NiAl2 (No. 164), +1.5% biaxial strain in the (0001) plane
functional: MEAM (force field)
average volume per atom: 14.3 Å3/atom

FeCo2Ni (No. 65), -0.5% biaxial strain in the (001) plane
functional: PBE
average volume per atom: 11.0 Å3/atom